Calculated properties

## Ca3Fe4Si4 (I-43m)
DFT-r2SCAN results
logarithmic volume derivative of the magnetic moment: 1.06
inverse volume compressibility: 79.9 GPa